## NiY₃ (Pnma)
r²SCAN results
maximum local moment m_max: 0.08 Bohr magnetons
J_s: 0.08 T
absolute spin polarisation at the Fermi level: 3 %
energy advantage of parallel spin alignment over the best alternative arrangement: 7 meV per magnetic atom

## CuAg₃Cl₄ (Pmn2₁)
r²SCAN results
E_form: -0.59 eV per atom